Relaxed structures from a DFT study of Bi on Si's site next to interstitial Cl in Si (Fd-3m)

They can include metastable forms and reference structures, such as a clean host or a free molecule. Learned potentials proposed many of the starting structures, and made any amorphous part.

A periodic cell (BiClSi215, charge +1, net moment 1 μB), relaxed in HSE06:
217
Lattice="16.3327 0 0 0 0 16.3327 0 -16.3327 0" pbc="T T T"
Si 6.132 -15.651 0.687
Si 0.714 -15.582 0.744
Si 11.522 -15.626 0.709
Si 3.407 -12.931 0.679
Si 8.83 -12.917 0.689
Si 14.27 -12.893 0.7
Si 0.68 -10.206 0.685
Si 6.124 -10.207 0.681
Si 11.561 -10.196 0.686
Si 3.403 -7.501 0.69
Si 8.856 -7.481 0.68
Si 14.292 -7.488 0.683
Si 0.648 -4.814 0.738
Si 6.146 -4.769 0.69
Si 11.585 -4.752 0.672
Si 3.467 -2.021 0.74
Si 8.846 -2.04 0.687
Si 14.176 -2.018 0.823
Si 4.762 -14.294 2.042
Si 2.04 -11.573 2.039
Si 4.763 -8.857 2.048
Si 10.207 -8.839 2.047
Si 15.652 -8.848 2.047
Si 7.498 -6.13 2.048
Si 12.934 -6.119 2.038
Si 10.21 -3.403 2.04
Si 10.175 -14.272 2.068
Si 15.632 -14.253 2.077
Si 7.474 -11.563 2.05
Si 12.917 -11.545 2.064
Si 2.041 -6.154 2.075
Si 4.803 -3.41 2.078
Si 15.649 -3.382 2.066
Si 2.038 -0.69 2.061
Si 7.489 -0.68 2.05
Si 12.833 -0.649 2.136
Si 3.405 -15.652 3.407
Si 8.83 -15.646 3.421
Si 14.278 -15.641 3.427
Si 0.678 -12.915 3.418
Si 6.118 -12.93 3.406
Si 11.561 -12.922 3.413
Si 3.403 -10.218 3.403
Si 8.846 -10.205 3.404
Si 14.287 -10.196 3.414
Si 0.68 -7.509 3.425
Si 6.13 -7.493 3.398
Si 11.571 -7.48 3.401
Si 3.408 -4.768 3.409
Si 8.857 -4.768 3.401
Si 14.288 -4.763 3.409
Si 0.682 -2.041 3.427
Si 6.15 -2.043 3.426
Si 11.516 -2.045 3.453
Si 2.037 -14.294 4.765
Si 7.472 -14.285 4.774
Si 12.921 -14.278 4.78
Si 4.761 -11.572 4.766
Si 10.202 -11.563 4.771
Si 15.643 -11.573 4.764
Si 2.045 -8.867 4.77
Si 7.486 -8.849 4.765
Si 12.925 -8.839 4.767
Si 4.772 -6.135 4.758
Si 10.211 -6.126 4.763
Si 15.652 -6.129 4.766
Si 2.049 -3.409 4.771
Si 7.505 -3.409 4.769
Si 12.924 -3.401 4.771
Si 4.768 -0.684 4.766
Si 10.185 -0.67 4.789
Si 15.646 -0.676 4.775
Si 0.68 -15.652 6.13
Si 6.12 -15.653 6.129
Si 11.567 -15.65 6.134
Si 3.401 -12.933 6.121
Si 8.845 -12.929 6.129
Si 14.289 -12.928 6.135
Si 0.684 -10.239 6.108
Si 6.127 -10.213 6.123
Si 11.568 -10.206 6.128
Si 3.413 -7.499 6.114
Si 8.85 -7.489 6.122
Si 14.29 -7.489 6.124
Si 0.684 -4.772 6.123
Si 6.137 -4.776 6.114
Si 11.567 -4.768 6.123
Si 3.41 -2.045 6.126
Si 8.854 -2.047 6.126
Si 14.288 -2.043 6.13
Si 15.646 -8.897 7.443
Si 4.757 -14.289 7.483
Si 10.209 -14.287 7.49
Si 15.65 -14.293 7.491
Si 2.042 -11.577 7.482
Si 7.485 -11.57 7.487
Si 12.926 -11.569 7.49
Si 4.768 -8.854 7.484
Si 10.208 -8.847 7.486
Si 2.049 -6.143 7.467
Si 7.491 -6.131 7.484
Si 12.925 -6.128 7.479
Si 4.782 -3.412 7.467
Si 10.206 -3.408 7.481
Si 15.653 -3.411 7.48
Si 2.047 -0.683 7.483
Si 7.513 -0.676 7.459
Si 12.929 -0.681 7.489
Si 8.852 -15.652 8.844
Si 3.4 -15.65 8.843
Si 0.679 -12.927 8.843
Si 6.124 -12.935 8.842
Si 11.571 -12.931 8.849
Si 3.41 -10.222 8.84
Si 8.848 -10.211 8.845
Si 14.29 -10.217 8.847
Si 0.696 -7.568 8.766
Si 6.132 -7.495 8.841
Si 11.572 -7.488 8.844
Si 3.422 -4.782 8.82
Si 8.855 -4.773 8.844
Si 14.288 -4.773 8.832
Si 0.688 -2.052 8.836
Si 6.186 -2.057 8.788
Si 11.556 -2.043 8.833
Si 14.291 -15.655 8.853
Si 15.634 -6.253 10.079
Si 4.87 -0.66 10.102
Si 2.03 -14.284 10.209
Si 7.494 -14.286 10.2
Si 12.929 -14.293 10.214
Si 4.766 -11.579 10.203
Si 10.209 -11.57 10.205
Si 15.649 -11.577 10.212
Si 2.046 -8.867 10.194
Si 7.489 -8.852 10.205
Si 12.925 -8.855 10.202
Si 4.772 -6.135 10.2
Si 10.214 -6.129 10.205
Si 2.063 -3.42 10.172
Si 7.501 -3.408 10.201
Si 12.91 -3.406 10.186
Si 10.208 -0.681 10.205
Si 15.657 -0.697 10.2
Si 0.699 -4.951 11.382
Si 3.552 -2.034 11.423
Si 14.251 -2.029 11.539
Si 0.646 -15.632 11.565
Si 6.144 -15.648 11.559
Si 11.559 -15.646 11.571
Si 3.402 -12.933 11.571
Si 8.845 -12.925 11.56
Si 14.283 -12.933 11.58
Si 0.681 -10.215 11.564
Si 6.128 -10.218 11.56
Si 11.565 -10.207 11.562
Si 3.419 -7.511 11.553
Si 8.854 -7.49 11.561
Si 14.29 -7.502 11.558
Si 6.143 -4.779 11.557
Si 11.57 -4.765 11.568
Si 8.854 -2.044 11.566
Si 15.479 -3.727 12.606
Si 2.31 -0.496 12.691
Si 4.798 -14.267 12.924
Si 10.192 -14.281 12.929
Si 2.045 -11.567 12.928
Si 7.495 -11.56 12.925
Si 12.919 -11.558 12.932
Si 4.775 -8.864 12.925
Si 10.205 -8.85 12.926
Si 15.651 -8.856 12.923
Si 2.058 -6.16 12.918
Si 7.502 -6.132 12.927
Si 12.917 -6.144 12.926
Si 4.792 -3.414 12.923
Si 10.214 -3.401 12.93
Si 7.495 -0.68 12.924
Si 15.627 -14.282 12.98
Si 12.914 -0.647 12.96
Bi 1.463 -2.799 13.609
Si 3.461 -15.614 14.307
Si 8.842 -15.646 14.293
Si 0.674 -12.909 14.295
Si 6.146 -12.913 14.29
Si 11.472 -12.838 14.28
Si 3.408 -10.212 14.29
Si 8.832 -10.187 14.285
Si 14.285 -10.203 14.291
Si 0.689 -7.505 14.283
Si 6.171 -7.53 14.278
Si 11.561 -7.498 14.288
Si 3.53 -4.894 14.315
Si 8.856 -4.765 14.29
Si 14.275 -4.796 14.299
Si 6.145 -2.049 14.286
Si 11.557 -2.025 14.296
Cl 15.735 -1.378 14.341
Si 14.074 -15.429 14.358
Si 2.041 -14.275 15.636
Si 4.769 -11.569 15.65
Si 15.661 -6.145 15.643
Si 12.942 -3.366 15.648
Si 4.79 -0.688 15.649
Si 7.486 -14.286 15.655
Si 12.76 -14.123 15.711
Si 15.643 -11.557 15.66
Si 10.155 -11.517 15.667
Si 2.047 -8.856 15.654
Si 7.5 -8.855 15.659
Si 12.927 -8.845 15.654
Si 4.859 -6.22 15.685
Si 10.219 -6.12 15.65
Si 7.497 -3.408 15.655
Si 10.197 -0.669 15.661
Si 2.284 -3.643 15.904
Si 15.227 -0.255 16.051
